First-principles data

MgMn2I6 in No. 12 by r2SCAN+U+rVV10 → average electron effective mass 1.50 m_e
SrAlOsO5 in No. 15 by r2SCAN meta-GGA → average electron effective mass 1.70 m_e
Bi7Ru3O18 in No. 8 by r2SCAN meta-GGA → average electron effective mass 1.80 m_e
Mg2NbN3 in No. 36 by r2SCAN meta-GGA → average electron effective mass 0.99 m_e
Fe2O3 in Pna21 by r2SCAN+U → average electron effective mass 12.00 m_e
C18H20CuN6O8 in No. 2 by r2SCAN+rVV10 → average electron effective mass 18.00 m_e
PbS (lead monosulfide) in No. 186 by r2SCAN+rVV10 → average electron effective mass 0.23 m_e; vs experiment: PbS (Fm-3m): electron mass 0.16 m_e (300 K, n-type, 1-17e17 cm-3, apparent Faraday mass assuming spherical energy surfaces, Faraday rotation)
Rb2SrGeCl6 in P21/c by r2SCAN+rVV10 → average electron effective mass 1.10 m_e